At the v2-sregTM level, Sr₂Sn₂Bi [Cmmm] shows a density of states within about 0.2 eV of the Fermi level of 0.341 states/eV per atom.
At the DFT (r2SCAN) level, Hf₃TiS₄ [Fmm2] shows a density of states within about 0.4 eV of the Fermi level of 0.145 states/eV per atom and an energy of mixing from TiS and HfS in the P-6m2 structure of 6.984 meV/atom.